r²SCAN run on Mo/Si-terminated A15 Mo3Si(100) under a thin melt-quenched SiO2 layer, 38×10¹⁸ atoms/m² layer, arithmetic mean of 2 samples, lateral supercell area 95 Å² (remark: not checked against measurements; a learned potential made the layer) finished: fraction of reflected electrons that keep their in-plane wavevector = 0.63, fraction of electrons reflected into another band = 0.48
LAK ΔSCF on r2SCAN geometries run on amorphous In-Ga-Zn-O (In:Ga:Zn = 2:1:2), O atom (neighbours Zn at 1.90 Å (which has 4 O), Zn at 2.05 Å (4 O), In at 2.14 Å (6 O); 2.98 Å from the defect) at an O vacancy (charge +2; the missing O was bonded to 1 In, 1 Ga and 1 Zn; nearest metals Zn at 2.3 Å, Ga at 2.7 Å, In at 3.0 Å, In at 3.1 Å and Ga at 3.4 Å) (remark: not checked against measurements; a learned potential made the glass; without the cell's charged background, about 0.2 eV higher per unit of positive charge) finished: core-level O 1s binding-energy shift (relative to its element's mean in the defect-free film) = -0.71 eV
r²SCAN run on Cl on O's site in amorphous In-Ga-Zn oxide (In:Ga:Zn = 2:1:1), at an O site originally bonded to Ga at 1.83 Å, Ga at 1.84 Å, Zn at 2.03 Å (remark: a learned potential made the glass; not checked against measurements; one site in one model) finished: transition level below conduction band (+1/-1) = -0.96 eV
optB88-vdW//rev-vdW-DF2 run on CH2CH2CH2CHCHCH ring adsorbed on Cu(111) (remark: the same calculation in rev-vdW-DF2 missed its lab check) finished: formation energy (against CH4(g) and H2(g)) = 5.31 eV